Calculated properties

Task: estimate the r2SCAN+rVV10 result for R-3m NaInSe2(10-14) on I-42m Cu2CdSnTe4(101).
Answer: work per unit area to separate the interface into two free surfaces 0.361 J m-2, shortest distance across the interface 2.67 Å and dipole-induced potential shift at the interface -0.426 eV

Task: estimate the r2SCAN+rVV10 result for Pa-3 PtAs2(110) on P63/mmc WSe2(0001).
Answer: work per unit area to separate the interface into two free surfaces 0.342 J m-2, shortest distance across the interface 2.97 Å and dipole-induced potential shift at the interface 0.202 eV

Q: What does r2SCAN+rVV10 give for F-43m ZnSe(110) on Pnma Sr3SiO(100)?
A: The work per unit area to separate the interface into two free surfaces is 1.36 J m-2, the shortest distance across the interface is 2.21 Å and the dipole-induced potential shift at the interface is 2.31 eV.

Q: What does r2SCAN+rVV10 give for RuAl(110) deposited on AlF₃(101̄0) (remark: this method failed a lab check: a work of adhesion's change between two substrates)?
A: The reversible work per unit area to separate the interface into two free surfaces is 0.840 J m-2, the work of adhesion (capped at twice the metal surface energy) is 0.842 J m-2 and the angle of contact is 134 °.

Task: estimate the r2SCAN+rVV10 result for a Ti₈C₅(0001) (R3̄m)/SrSn(010) (Cmcm) junction.
Answer: work per unit area to separate the interface into two free surfaces 1.73 J m-2, shortest distance across the interface 2.20 Å and contact potential difference (CPD) 3.12 eV

Q: What does r2SCAN+rVV10 give for a SrPd₂(111) (Fd3̄m)/LuPd(111) (Pm3̄m) junction?
A: The work per unit area to separate the interface into two free surfaces is 2.45 J m-2, the shortest distance across the interface is 2.60 Å and the contact potential difference (CPD) is 0.115 eV.

Q: What does r2SCAN+rVV10 give for P21212 Pd7Se4(010) on R3m GeTe(11-20) (remark: this method failed a lab check: work of separation)?
A: The work per unit area to separate the interface into two free surfaces is 1.61 J m-2.

Task: estimate the r2SCAN+rVV10 result for a KCuO₂(110) (Cmcm)/CsO(011) (Immm) junction.
Answer: work per unit area to separate the interface into two free surfaces 0.343 J m-2, shortest distance across the interface 2.79 Å and dipole-induced potential shift at the interface 0.895 eV